First-principles data

[DFT-r2SCAN] Sc2BiSe (P6_3/mmc, No. 194): V/N = 23.6 Å^3/atom
[r²SCAN+rVV10] Cd24Be7GaSe32 (P-43m, No. 215): V/N = 25.5 Å^3/atom
[rev-vdW-DF2] ordered MoTe1.5Se0.5 (P3m1, No. 156): V/N = 24.1 Å^3/atom
[DFT-r2SCAN] Y3HfRh4 (P4/mmm, No. 123): V/N = 19.3 Å^3/atom
[DFT-r2SCAN] La3Al (Pm-3m): V/N = 31.0 Å^3/atom
[DFT-r2SCAN] Y4Ge3 (I-43d, No. 220): V/N = 24.7 Å^3/atom
[r²SCAN+rVV10] Dy2AgO4 (Cmce, No. 64): V/N = 13.4 Å^3/atom
[DFT-r2SCAN] hexagonal RbMgF3: V/N = 13.9 Å^3/atom
[DFT-HSE06] In2SiS (I-42d, No. 122): V/N = 27.2 Å^3/atom
[revTPSS] CrAl6 (Cmcm, No. 63): V/N = 15.5 Å^3/atom
[DFT-HSE06] K2Cu2SnTe4 (Fmm2, No. 42): V/N = 30.3 Å^3/atom
[DFT-r2SCAN] Y5Zr3N8 (R-3m, No. 166): V/N = 13.5 Å^3/atom
[DFT-r2SCAN] YTa(AsO4)2(SeO4) (Cc): V/N = 16.9 Å^3/atom
[DFT-HSE06] RuSbS (P2_1/c, No. 14): V/N = 18.1 Å^3/atom
[r²SCAN+rVV10] scheelite-type NaTcO4 (I41/a): V/N = 13.2 Å^3/atom
[DFT-r2SCAN] L12 TiAl3 (Pm-3m): V/N = 15.4 Å^3/atom